First-principles data

| formula | symmetry | system | theory | atomic volume [Å³/atom] |
|---|---|---|---|---|
| monoclinic BaBiCuS3 | P2_1/m, monoclinic | - | r2SCAN | 25 |
| hexagonal ReCoC | P6_3mc, hexagonal | - | r2SCAN | 11 |
| rhombohedral Li9Lu | R-3m, rhombohedral | without spin polarization | r2SCAN | 22 |
| orthorhombic ordered Ga0.5Al0.5Sb0.25As0.75 | Fmm2, orthorhombic | - | r2SCAN+rVV10 | 24 |